Computed values

When the point defect Ru_i in RuAl (Pm-3m, no. 221) is calculated with RPBE + defect scattering theory (remark: not checked against measurements; may not be converged with the cell's size; a host atom left its site as it relaxed), the dilute-limit defect resistivity per at.% is 21.0 μΩ cm per at.%. We ran HSE06 on r2SCAN geometries on an O atom (bonded to 2 In, 1 Ga and 1 Zn; to 1 In, 1 Ga and 1 Zn without the defect; 3.45 Å from the defect) at interstitial H (charge -1; as H on metal; nearest metals In at 1.7 Å, Zn at 2.7 Å, In at 2.7 Å, Zn at 3.9 Å and Ga at 3.9 Å) in low-density amorphous structure of InGaZnO4 at 5.53 grams per cubic centimetre (remark: such values missed their lab check; a learned potential made the glass; usually not the lowest form at this charge; includes a lasting rearrangement of the glass) and found that its ¹⁷O quadrupole coupling C_Q (eQV_zz/h) is 3.96 MHz. When SiMe2(NMe2)2 adsorbed on bare monoclinic WO3(001) (coverage 0.92 per nm², intact) is calculated with RPBE-D3//r2SCAN+rVV10 (remark: not checked against measurements; the gap nearly closes, so it's sensitive to the cell and method), the binding energy to the surface (negative if bound) is -1.21 eV. When the reaction Ti(CH3CH(CH3)O)4* + H* → Ti(CH3CH(CH3)O)3* + CH3CH(CH3)OH* on Al-terminated Al3Ti(110) is calculated with rev-vdW-DF2 (remark: the saddle is only one stage's, and another may be higher; DFT didn't follow the whole path), the d_TS(Ti-O), breaking bond is 2.07 angstrom, the r(O···H) of the newly forming bond in the transition structure is 1.29 angstrom, the magnitude of the imaginary frequency at the transition state in the rigid-slab approximation is 1212 cm^-1, the net atomic Bader charges summed over the adsorbate in the transition state is -1.62 e and the ZPE correction to the forward barrier is -0.06 eV. We ran r2SCAN + Boltzmann transport with a constant mean free path on Lu3Pd2Ga9 (Immm, no. 71) (r²SCAN geometry, a < b < c setting) (remark: this method missed its lab check; a component's sign depends on the scattering that is assumed; the bands' parts of the mean Hall coefficient nearly cancel, so unequal scattering could change even its sign) and found that its 295 K ordinary Hall coeff. (low field, B along a, − for electrons, + for holes) is 5.09 ×10⁻¹⁰ m³/C, its ordinary Hall effect (OHE) coefficient in a weak b-axis magnetic field at 295 K (negative for electrons) is -2.19 ×10⁻¹⁰ m³/C, its 295 K low-field ordinary Hall coefficient (B along c, electrons negative, holes positive) is 0.554 ×10⁻¹⁰ m³/C and its direction-averaged initial slope dρ_H/dB of the ordinary Hall resistivity at 295 K (negative if electron-like) is 1.15 ×10⁻¹⁰ m³/C. When perovskite-type CaTiO3 with 2 Al on the Ti sublattice and 1 vacancy on the O sublattice per 8 formula units (most favorable arrangement found, cell and ions relaxed, space group P1, referred to pseudo-cubic axes a ≤ b ≤ c) is calculated with r2SCAN+rVV10 (remark: not checked against measurements; the cell is polar, so this may be a frozen ferroelectric's response; includes local shifts around the defects), the ionic polarization P_ion (nominal charges) is 2.8 μC cm⁻². We ran LAK + Boltzmann transport with a constant mean free path on LuRuB4 (Pbam) (r2SCAN structure, axes c < a < b) (remark: not checked against measurements) and found that its orbital contribution to the transverse MR ratio (3-axis avg., B·λ = 100 T·nm) is 1.1 %, its orbital contribution to the transverse MR ratio (3-axis avg., B·λ = 1000 T·nm) is 38 %, its orbital contribution to the longitudinal magnetoresistance at Bλ = 100 T nm, averaged over x, y and z is 0.25 % and its orbital contribution to the longitudinal magnetoresistance at Bλ = 1000 T nm, averaged over x, y and z is 6.4 %. When the reaction [C6H5S]* + Ru(tmm)(CO)3 → [C6H5S]Ru(tmm)(CO)2* + CO (Ru(tmm)(CO)3 = tricarbonyl(trimethylenemethane)ruthenium) at a full inhibitor layer of benzenethiol (bound by PhSH + NH2* → C6H5S* + NH3; 3.4 per nm²) on amorphous Si3N4 with surface densities of 4.3 NH2 and 4.3 NH per nm² (10 Pa gas pressure, 1.16 nm² cell) is calculated with transition-state theory on optB88-vdW//r2SCAN+rVV10 (remark: not checked against measurements; a higher saddle may lie on the way; an unconfirmed saddle; its edge-sharing tetrahedra may be unusually reactive; one patch of a glass that a learned potential made; the slab has a lower form; with estimated vibrations), the log10 of the site-normalised net rate (s⁻¹) at 150 °C, parallel reactions not considered is -29.2, the log10 of the site-normalised net rate (s⁻¹) at 250 °C, parallel reactions not considered is -23.7 and the log10 of the site-normalised net rate (s⁻¹) at 350 °C, parallel reactions not considered is -19.9. When Cu (Fm-3m, no. 225) ((111)[11-2] shear with a fixed superimposed hydrostatic pressure of 8 GPa, other stresses relaxed to their hydrostatic values, stress and strain in excess of the hydrostatic preload) is calculated with DFT (r2SCAN), the relative volume change at 1.4% shear strain is 0.0 %, the relative volume change at 3.5% shear strain is 0.0 %, the relative volume change at 7% shear strain is 0.1 %, the relative volume change at 10.5% shear strain is 0.1 %, the relative volume change at 11.4% shear strain is 0.2 % and the relative volume change at 12.2% shear strain is 0.2 %. We ran PBE0-D3(BJ)//ωB97X-D3(BJ) on the gas-phase dissociation Et2S2 → CH3CH2SSCH2 + CH3 (parent molecule: diethyl disulfide) (remark: not checked against measurements) and found that its 0 K bond dissociation energy is 3.48 eV. When an O atom (bonded to 2 In, 1 Ga and 1 Zn; to 1 In, 1 Ga and 2 Zn without the defect; 2.68 Å from the defect) at interstitial H (charge -1; as H on metal; nearest metals Ga at 1.6 Å, Zn at 2.1 Å, In at 3.1 Å, Zn at 3.2 Å and In at 3.3 Å) in amorphous In-Ga-Zn-O (In:Ga:Zn = 3:1:2) is calculated with DFT (r2SCAN) (remark: not checked against measurements; a learned potential made the glass; usually not the lowest form at this charge; includes a lasting rearrangement of the glass; without the cell's charged background, about 0.2 eV higher per unit of positive charge; with the core hole its sign may differ), the ΔE_B(O 1s, initial state) with respect to the pristine-film O average is -0.17 eV and the O 1s BE shift (initial state only, same atom, defective minus pristine) is -0.27 eV. When the MoH* + H* → Mo* + H2* step on the Si-terminated (110) facet of Mo5Si3 is calculated with rev-vdW-DF2 (remark: this method puts whole depositions too far uphill), the reaction energy at infinite separation of the adsorbed species is 1.07 eV.